{"formula": "amorphous HfO2 with 6.7 OH/nm²", "case": "reaction GaCl3 → GaCl2* + Cl* at a full inhibitor layer of (dimethylamino)trimethylsilane (bound by SiMe3(NMe2) + H* → SiC3H9* + C2H7N; 2.5 per nm²), 1.19 nm² cell, gas at 10 Pa", "xc": "transition-state theory on HSE06-D3(BJ)//r2SCAN+rVV10", "remark": "not checked against measurements; one patch of a glass that a learned potential made; the product can fall back, so it assumes a further step that takes 1 s; with estimated vibrations", "log10 of the net rate per site in s⁻¹ at 150 °C, ignoring competing reactions": -15.3, "log10 of the net rate per site in s⁻¹ at 250 °C, ignoring competing reactions": -12.3, "log10 of the net rate per site in s⁻¹ at 350 °C, ignoring competing reactions": -10.2}
{"formula": "bare tungsten(110)", "case": "reaction [C6H6N]* + Hf(MeCp)2Me2 → Me* + [C6H6N]Hf(MeCp)2Me* (Hf(MeCp)2Me2 = dimethylbis(methylcyclopentadienyl)hafnium) at a full inhibitor layer of aniline (bound by aniline → C6H6N* + ½ H2; 2.7 per nm²), 1.48 nm² cell, gas at 10 Pa", "xc": "transition-state theory on optB88-vdW//r2SCAN+rVV10", "remark": "not checked against measurements; the product can fall back, so it assumes a further step that takes 1 s; with estimated vibrations", "log10 of the net rate per site in s⁻¹ at 150 °C, ignoring competing reactions": -2.8, "log10 of the net rate per site in s⁻¹ at 250 °C, ignoring competing reactions": -4.8, "log10 of the net rate per site in s⁻¹ at 350 °C, ignoring competing reactions": -6.6}
{"formula": "amorphous SiO2 with 4.1 OH/nm²", "case": "reaction O-H* + Ru(EtCp)2 → O-Ru(EtCp)* + EtCpH (Ru(EtCp)2 = bis(ethylcyclopentadienyl)ruthenium) at a full inhibitor layer of (dimethylamino)dimethyl(3,3,3-trifluoropropyl)silane (bound by SiMe2(C2H4CF3)(NMe2) + H* → SiC5H10F3* + C2H7N; 2.1 per nm²), less one molecule per cell,, 1.45 nm² cell, gas at 10 Pa", "xc": "transition-state theory on r2SCAN+rVV10", "remark": "not checked against measurements; from a constrained structure, not a true saddle; one patch of a glass that a learned potential made; the slab has a lower form; with estimated vibrations", "log10 of the net rate per site in s⁻¹ at 150 °C, ignoring competing reactions": -21.0, "log10 of the net rate per site in s⁻¹ at 250 °C, ignoring competing reactions": -17.6, "log10 of the net rate per site in s⁻¹ at 350 °C, ignoring competing reactions": -15.3}
{"formula": "bare copper(111)", "case": "reaction Si(OH)(OtBu)3 → Si(OtBu)3* + OH* (Si(OH)(OtBu)3 = tris(tert-butoxy)(hydroxy)silane), 1.48 nm² cell, gas at 10 Pa", "xc": "transition-state theory on r2SCAN+rVV10", "remark": "this method missed its lab check on sticking probabilities; the product can fall back, so it assumes a further step that takes 1 s; with estimated vibrations", "log10 of the net rate per site in s⁻¹ at 150 °C, ignoring competing reactions": -10.1, "log10 of the net rate per site in s⁻¹ at 250 °C, ignoring competing reactions": -10.5, "log10 of the net rate per site in s⁻¹ at 350 °C, ignoring competing reactions": -11.4, "log10 of the net rate per site in s⁻¹ at 450 °C, ignoring competing reactions": -11.9}
{"formula": "bare ruthenium(0001)", "case": "reaction C2H5S* + H2O → C2H6S + OH* at a full inhibitor layer of diethyl sulfide (bound by Et2S → C2H5S* + C2H5*; 2.5 per nm²), 1.57 nm² cell, gas at 10 Pa", "xc": "transition-state theory on optB88-vdW//r2SCAN+rVV10", "remark": "r2SCAN+rVV10 missed its lab check on layers' densities and losses; the loss may only thin the layer; the reference surface relaxed to a lower form", "log10 of the net rate per site in s⁻¹ at 150 °C, ignoring competing reactions": -14.5, "log10 of the net rate per site in s⁻¹ at 250 °C, ignoring competing reactions": -10.6, "log10 of the net rate per site in s⁻¹ at 350 °C, ignoring competing reactions": -8.0, "log10 of the net rate per site in s⁻¹ at 450 °C, ignoring competing reactions": -6.1}
{"formula": "bare platinum(111)", "case": "reaction C2H3O2* + H2O → AcOH + OH* at a full inhibitor layer of acetic acid (bound by AcOH → C2H3O2* + ½ H2; 7.2 per nm²), 1.67 nm² cell, gas at 10 Pa", "xc": "transition-state theory on r2SCAN+rVV10", "remark": "this method missed its lab check on layers' densities and losses; a higher saddle may lie on the way; includes a rearrangement of the surface", "log10 of the net rate per site in s⁻¹ at 150 °C, ignoring competing reactions": -4.4, "log10 of the net rate per site in s⁻¹ at 250 °C, ignoring competing reactions": -2.3, "log10 of the net rate per site in s⁻¹ at 350 °C, ignoring competing reactions": -1.1, "log10 of the net rate per site in s⁻¹ at 450 °C, ignoring competing reactions": -0.7}
{"formula": "bare TiN(100) surface", "case": "reaction [C6H6N]* + CCTBA → [C6H6N]Co2(CO)5(C6H10)* + CO (CCTBA = dicobalt hexacarbonyl tert-butylacetylene) at a full inhibitor layer of aniline (bound by aniline → C6H6N* + ½ H2; 4.5 per nm²), 1.78 nm² cell, gas at 10 Pa", "xc": "transition-state theory on r2SCAN+rVV10", "remark": "not checked against measurements; from a constrained structure, not a true saddle; the final products' energy is unknown; with estimated vibrations", "log10 of the net rate per site in s⁻¹ at 150 °C, ignoring competing reactions": -64.9, "log10 of the net rate per site in s⁻¹ at 250 °C, ignoring competing reactions": -52.9, "log10 of the net rate per site in s⁻¹ at 350 °C, ignoring competing reactions": -44.8}
{"formula": "wurtzite CoO(0001) with 5.7 bridging OH per nm² (a model of cobalt's native oxide)", "case": "reaction Ru(PhEt)(Et-chd) → Ru(PhEt)* + Et-chd (Ru(PhEt)(Et-chd) = (1-ethyl-1,4-cyclohexadiene)(ethylbenzene)ruthenium), 1.40 nm² cell, gas at 10 Pa", "xc": "transition-state theory on HSE06-D3(BJ)//r2SCAN+rVV10", "remark": "r2SCAN+rVV10 missed its lab check on sticking probabilities; a lower path may exist; crowded by its periodic images", "log10 of the net rate per site in s⁻¹ at 150 °C, ignoring competing reactions": -6.9, "log10 of the net rate per site in s⁻¹ at 250 °C, ignoring competing reactions": -5.8, "log10 of the net rate per site in s⁻¹ at 350 °C, ignoring competing reactions": -5.0, "log10 of the net rate per site in s⁻¹ at 450 °C, ignoring competing reactions": -4.4}
{"formula": "β-Si3N4(0001) with 6.0 OH and 6.0 NH per nm², carrying the product of O-H* + Mo(NMe2)4 → O-Mo(NMe2)3* + HNMe2", "case": "reaction Mo(NMe2)3* + H2 → MoH(NMe2)2* + HNMe2, 1.50 nm² cell, gas at 10 Pa", "xc": "transition-state theory on HSE06-D3(BJ)//r2SCAN+rVV10", "remark": "not checked against measurements; a bond of the adsorbed molecule is much longer than in the gas; the precursor's own reaction is doubtful; the slab has a lower form", "log10 of the net rate per site in s⁻¹ at 150 °C, ignoring competing reactions": -11.7, "log10 of the net rate per site in s⁻¹ at 250 °C, ignoring competing reactions": -9.0, "log10 of the net rate per site in s⁻¹ at 350 °C, ignoring competing reactions": -7.2, "log10 of the net rate per site in s⁻¹ at 450 °C, ignoring competing reactions": -5.8}
{"formula": "hydroxylated (0001) surface of wurtzite ZnO with 5.6 bridging OH groups per nm²", "case": "reaction Mo(CO)6 → MoC6O6* (in which the surface's O-H bond parts), 1.08 nm² cell, gas at 10 Pa", "xc": "transition-state theory on r2SCAN+rVV10", "remark": "this method missed its lab check on sticking probabilities; the polar slab has an unscreened field; the product can fall back, so it assumes a further step that takes 1 s", "log10 of the net rate per site in s⁻¹ at 150 °C, ignoring competing reactions": 1.2, "log10 of the net rate per site in s⁻¹ at 250 °C, ignoring competing reactions": -1.8, "log10 of the net rate per site in s⁻¹ at 350 °C, ignoring competing reactions": -4.0, "log10 of the net rate per site in s⁻¹ at 450 °C, ignoring competing reactions": -5.5}
{"formula": "bare Pnma-NiSi(010) (b < a, c)", "case": "reaction [C4H9S]* + MoCl5 → Cl* + [C4H9S]MoCl4 at a full inhibitor layer of butanethiol (bound by BuSH → C4H9S* + H*; 4.4 per nm²), 1.13 nm² cell, gas at 10 Pa", "xc": "transition-state theory on optB88-vdW//r2SCAN+rVV10", "remark": "not checked against measurements; each molecule is taken to wait as the bound ion; from a constrained structure, not a true saddle; other bonds change too; the adsorbed precursor is ionized, so this holds only at about one per cell; the products lie above the transition state; the slab has a lower form; with estimated vibrations", "log10 of the net rate per site in s⁻¹ at 250 °C, ignoring competing reactions": -1.0, "log10 of the net rate per site in s⁻¹ at 400 °C, ignoring competing reactions": 0.2, "log10 of the net rate per site in s⁻¹ at 550 °C, ignoring competing reactions": 0.1}
{"formula": "Ge(100)-(2×1), with one H on each dimer atom", "case": "reaction Ge-H* + MoO2Cl2 → Ge-Cl* + MoHO2Cl, 1.28 nm² cell, gas at 10 Pa", "xc": "transition-state theory on optB88-vdW//r2SCAN+rVV10", "remark": "r2SCAN+rVV10 missed its lab check on sticking probabilities", "log10 of the net rate per site in s⁻¹ at 150 °C, ignoring competing reactions": -4.0, "log10 of the net rate per site in s⁻¹ at 250 °C, ignoring competing reactions": -3.3, "log10 of the net rate per site in s⁻¹ at 350 °C, ignoring competing reactions": -2.8, "log10 of the net rate per site in s⁻¹ at 450 °C, ignoring competing reactions": -2.4}
{"formula": "bare cobalt(0001)", "case": "reaction [C4H9O3P]H* + MoCl5 → [C4H9O3P]MoCl4* + HCl at a full inhibitor layer of butylphosphonic acid (bound by BuPO3H2 → PC4H10O3* + ½ H2; 5.4 per nm²), less one molecule per cell,, 1.47 nm² cell, gas at 10 Pa", "xc": "transition-state theory on r2SCAN+rVV10", "remark": "not checked against measurements; an upper limit; assumes that the by-product leaves freely; each molecule is taken to wait as the bound ion; from a constrained structure, not a true saddle; its electronic state is in doubt; the adsorbed precursor is ionized, so this holds only at about one per cell; the final products' energy is unknown; the top may be a constrained point on the way into the layer; with estimated vibrations", "log10 of the net rate per site in s⁻¹ at 250 °C, ignoring competing reactions": 2.2, "log10 of the net rate per site in s⁻¹ at 400 °C, ignoring competing reactions": 1.9, "log10 of the net rate per site in s⁻¹ at 550 °C, ignoring competing reactions": 1.5}
{"formula": "hydroxylated rutile SnO2(110), with 4.7 terminal OH and 4.7 bridging OH per nm²", "case": "reaction O-[C3H9Si]* + MoCl5 → O-MoCl4* + [C3H9Si]Cl at a full inhibitor layer of (dimethylamino)trimethylsilane (bound by SiMe3(NMe2) + H* → SiC3H9* + C2H7N; 2.3 per nm²), 1.29 nm² cell, gas at 10 Pa", "xc": "transition-state theory on rev-vdW-DF2//r2SCAN+rVV10", "remark": "not checked against measurements; from a constrained structure, not a true saddle; sensitive to the slab's thickness; the final products' energy is unknown; with estimated vibrations", "log10 of the net rate per site in s⁻¹ at 250 °C, ignoring competing reactions": -29.7, "log10 of the net rate per site in s⁻¹ at 400 °C, ignoring competing reactions": -23.2, "log10 of the net rate per site in s⁻¹ at 550 °C, ignoring competing reactions": -19.0}
{"formula": "pristine cubic TaN(100), distorted", "case": "reaction Hf(NMe2)4 → C8H23HfN4* + H* (by C-H scission, on the surface's metal atoms; Hf(NMe2)4 = tetrakis(dimethylamido)hafnium) at a full inhibitor layer of (dimethylamino)trimethylsilane (bound by SiMe3(NMe2) → SiC5H14N* + ½ H2; 1.9 per nm²), less one molecule per cell,, 1.54 nm² cell, gas at 10 Pa", "xc": "transition-state theory on optB88-vdW//r2SCAN+rVV10", "remark": "not checked against measurements; assumes that the H is carried off; its electronic state is in doubt; no path to this product was searched; the ideal slab's distortion is peculiar to this cell; with estimated vibrations", "log10 of the net rate per site in s⁻¹ at 150 °C, ignoring competing reactions": -5.7, "log10 of the net rate per site in s⁻¹ at 250 °C, ignoring competing reactions": -6.3, "log10 of the net rate per site in s⁻¹ at 350 °C, ignoring competing reactions": -6.6}
{"formula": "non-crystalline RuO2 skin on Ru(0001) carrying 3.8 OH groups per nm² (native oxide of ruthenium, modelled)", "case": "reaction C5H7O2* + H* → Hacac at a full inhibitor layer of acetylacetone (enol) (bound by Hacac + OH* → C5H7O2* + H2O; 2.5 per nm²), 1.57 nm² cell", "xc": "transition-state theory on optB88-vdW//r2SCAN+rVV10", "remark": "r2SCAN+rVV10 missed its lab check on layers' densities and losses; a higher saddle may lie on the way; a structure isn't fully relaxed; its electronic state is in doubt; one patch of a glass that a learned potential made; other bonds change too; the loss may only thin the layer", "log10 of the net rate per site in s⁻¹ at 150 °C, ignoring competing reactions": -14.3, "log10 of the net rate per site in s⁻¹ at 250 °C, ignoring competing reactions": -8.0, "log10 of the net rate per site in s⁻¹ at 350 °C, ignoring competing reactions": -4.1, "log10 of the net rate per site in s⁻¹ at 450 °C, ignoring competing reactions": -1.5}
{"formula": "bare Mo(110)", "case": "reaction Ru(tmm)(CO)3 → Ru(tmm)(CO)2* + CO* (Ru(tmm)(CO)3 = tricarbonyl(trimethylenemethane)ruthenium) at a full inhibitor layer of acetic acid (bound by AcOH → C2H3O* + O* + ½ H2; 3.9 per nm²), less one molecule per cell,, 1.54 nm² cell, gas at 10 Pa", "xc": "transition-state theory on rev-vdW-DF2//r2SCAN+rVV10", "remark": "not checked against measurements; from a constrained structure, not a true saddle; the inhibitors move aside, over an unknown barrier; the top is only an upper limit; the top may be a constrained point on the way into the layer; with estimated vibrations", "log10 of the net rate per site in s⁻¹ at 150 °C, ignoring competing reactions": -13.0, "log10 of the net rate per site in s⁻¹ at 250 °C, ignoring competing reactions": -11.1, "log10 of the net rate per site in s⁻¹ at 350 °C, ignoring competing reactions": -9.7}
{"formula": "amorphous Al2O3 with 7.2 OH/nm²", "case": "reaction O-H* + MoCl5 → O-MoCl4* + HCl at a full inhibitor layer of phenylphosphonic acid (bound by PhPO3H2 + OH* → PC6H6O3* + H2O; 3.6 per nm²), 1.11 nm² cell, gas at 10 Pa", "xc": "transition-state theory on r2SCAN+rVV10", "remark": "not checked against measurements; a higher saddle may lie on the way; one patch of a glass that a learned potential made; other bonds change too; the slab has a lower form; with estimated vibrations", "log10 of the net rate per site in s⁻¹ at 250 °C, ignoring competing reactions": -29.4, "log10 of the net rate per site in s⁻¹ at 400 °C, ignoring competing reactions": -23.4, "log10 of the net rate per site in s⁻¹ at 550 °C, ignoring competing reactions": -19.6}